First-principles data

With hybrid DFT (HSE06), we obtain for neutral W(i) in W4C3 in R-3m, no. 166 (28-atom cell, C-rich) (remark: doubtful: it includes the strain energy of another functional's geometry) a defect formation energy of 10.18 eV. Calculations on YPtPdIn(110) in F-43m, no. 216 (11.8 Å film) with hybrid DFT (HSE06) yield an E_vac − EF of 3.59 eV. With DFT (r2SCAN), we obtain for the (110) surface of Ge3C2 in Imm2 (8.1 Å film) a calculated bandgap energy of 0.19 eV. With vdW-DF-cx, we obtain for ordered Zn0.8Hg0.2Se0.2Te0.8 in P1, no. 1 (remark: doubtful: it includes the strain energy of another functional's geometry) a formation energy of -0.30 eV/atom. With DFT-PBEsol, we obtain for Se(O) in antiperovskite Sr3GeO in Pnma, no. 62 (1 in 8) a substitution energy E_sub of 3.20 eV. With DFT (r2SCAN), we obtain for neutral Se(Hg) (site 3 of 3) in CdHg6SeTe6 in Imm2, no. 44 (28-atom cell) an average outward displacement of the defect's nearest neighbors of 0.023 Å and a largest displacement of a host atom of 0.690 Å. Calculations on Zn substituting for Pd in CaPd2Au4 in I4/mmm (1 in 8) with DFT (r2SCAN) yield a substitution energy E_sub of -0.57 eV. With HSE12, we obtain for SnGeTe3(010) in Ima2, no. 46 (18.9 Å film) (remark: doubtful) a N(E) within ~0.2 eV of EF of 0.134 states/eV per atom. Calculations on PbGe5Se6 in P-62m, no. 189 with DFT-PBEsol (remark: doubtful: the cell and its end members may not have kept one structure) yield a mixing energy relative to PbSe and GeSe in the P63/mmc structure of 14.72 meV per atom. With MS-B86bl, we obtain for plumbic oxide(100) in Pnma, no. 62 (8.1 Å film) a CBM depth below vacuum of 6.72 eV. With DFT-PBEsol, we obtain for the (10-10) surface of Au5CuSn6 in P-31m (12.9 Å film) an E_vac − EF of 4.46 eV. With DFT (LDA), we obtain for a (100) surface slab of TaGeSb (about 7 Å thick (on the ordered crystal's own axes), with V for the outermost Ta) an E_vac − EF of 4.74 eV. Calculations on Ti(Bi) in eulytite (bismuth orthosilicate) (1 in 8) with DFT-PBEsol yield a calculated energy gap between occupied and unoccupied states of 0.327 eV. Calculations on a (110) surface slab of magnesium dicarbide (about 14 Å thick, with Ge for the outermost C) with DFT-PBEsol yield a mean nearest-neighbour (NN) spacing of 1.625 Å, a separation of the outermost nuclei along the surface normal of 13.88 Å and a nearest-neighbor distance between a substituted site and the rest of the film of 1.786 Å. With DFT (r2SCAN), we obtain for Rh(Ag) in α′-Ag3In (1 in 24) (remark: doubtful: the average over energy may be far from the value at the Fermi level itself, and can even change the other way) a N(E) within ~0.4 eV of EF of 0.327 states/eV per atom. Calculations on a neutral Ti vacancy (site 2 of 2) in Ti5TaIr2 in P-4m2 (32-atom cell, from the pure elements) with hybrid DFT (HSE06) (remark: doubtful: it includes the strain energy of another functional's geometry) yield a defect formation energy of 2.87 eV.